| crystal | functional | N-C separation at the saddle point for the dissociating bond [Å] | modulus of the imaginary harmonic frequency of the transition structure on a rigid slab [cm-1] | q_Bader(ads) at the TS [e] | ZPE difference between transition state and initial state [eV] |
|---|---|---|---|---|---|
| the reaction CH2CNCH2* → CH2CN* + CH2* on Si-terminated IrSi(011) (axes b < a < c) | rev-vdW-DF2 | 2.04 | 375 | -1.02 | -0.06 |
| the reaction CH3N(C)CH2CH2N(CH)CH3* → CH3N(C)CH2CH2NCH3* + CH* on Al/Ni-terminated NiAl(110) | rev-vdW-DF2 | 2.14 | 204 | -2.02 | -0.09 |
| splitting of CH2CNCH2* into co-products CH2CN* and CH2* on the (111) face of copper | rev-vdW-DF2 | 2.10 | 381 | -0.52 | -0.14 |